DFT results

With SevenNet-0+D3(BJ) (machine-learned potential), we obtain for InAl<sub>2</sub>B<sub>2</sub>As<sub>5</sub> (Cm) a wavenumber of the lowest-lying optical phonon at the Brillouin zone centre (negative if imaginary) of 44.31 cm⁻¹.
With PBEsol, we obtain for Sr<sub>2</sub>Pd<sub>2</sub>In<sub>3</sub> (C2/m) a wavenumber of the lowest-lying optical phonon at the Brillouin zone centre (negative if imaginary) of 68.41 cm⁻¹.
Calculations on MoAl<sub>2</sub> (Cmcm) with PET-MAD-S 1.6 (machine-learned potential) yield a wavenumber of the lowest-lying optical phonon at the Brillouin zone centre (negative if imaginary) of 170.3 cm⁻¹.
With MACE-MPA-0 (machine-learned potential), we obtain for AgCuAl<sub>2</sub>Te<sub>4</sub> (I-42m) a wavenumber of the lowest-lying optical phonon at the Brillouin zone centre (negative if imaginary) of 38.91 cm⁻¹.
Calculations on Ti2NbB4 (Immm) with PBEsol yield a wavenumber of the lowest-lying optical phonon at the Brillouin zone centre (negative if imaginary) of 238.0 cm⁻¹.
With PBEsol, we obtain for Zr<sub>3</sub>SiN (Cmcm) a wavenumber of the lowest-lying optical phonon at the Brillouin zone centre (negative if imaginary) of 128.2 cm⁻¹.
Calculations on Ti<sub>3</sub>SiO (Cmcm) with SevenNet-l3i5 (machine-learned potential) yield a wavenumber of the lowest-lying optical phonon at the Brillouin zone centre (negative if imaginary) of 119.4 cm⁻¹.
Calculations on ScCoPtGa (F-43m) with PBEsol yield a wavenumber of the lowest-lying optical phonon at the Brillouin zone centre (negative if imaginary) of 145.8 cm⁻¹.
With SevenNet-l3i5 (machine-learned potential), we obtain for SrLa<sub>2</sub>S<sub>2</sub>F<sub>4</sub> (I4/mmm) a wavenumber of the lowest-lying optical phonon at the Brillouin zone centre (negative if imaginary) of 67.21 cm⁻¹.
Calculations on CaNi<sub>2</sub>In<sub>2</sub> (C2/m) with PBEsol yield a wavenumber of the lowest-lying optical phonon at the Brillouin zone centre (negative if imaginary) of 111.8 cm⁻¹.
Calculations on Ca<sub>2</sub>Pt<sub>2</sub>Ge (Fdd2) with PBEsol yield a wavenumber of the lowest-lying optical phonon at the Brillouin zone centre (negative if imaginary) of 59.83 cm⁻¹.
Calculations on CrRh (Cmmm) with PBEsol yield a wavenumber of the lowest-lying optical phonon at the Brillouin zone centre (negative if imaginary) of 113.3 cm⁻¹.
With PET-OMAD-S (machine-learned potential), we obtain for La<sub>3</sub>Pt<sub>3</sub>P<sub>2</sub> (Cmcm) a wavenumber of the lowest-lying optical phonon at the Brillouin zone centre (negative if imaginary) of 22.92 cm⁻¹.
Calculations on HgZn<sub>2</sub>Se<sub>3</sub> (Cc) with PET-OMat-S (machine-learned potential) yield a wavenumber of the lowest-lying optical phonon at the Brillouin zone centre (negative if imaginary) of 30.27 cm⁻¹.
With MEAM (force field), we obtain for Co<sub>5</sub>Pd (P4/mmm) a wavenumber of the lowest-lying optical phonon at the Brillouin zone centre (negative if imaginary) of 97.37 cm⁻¹.
Calculations on IrPd<sub>2</sub>Sn<sub>4</sub> (R-3m) with PET-OMat-S (machine-learned potential) yield a wavenumber of the lowest-lying optical phonon at the Brillouin zone centre (negative if imaginary) of 53.06 cm⁻¹.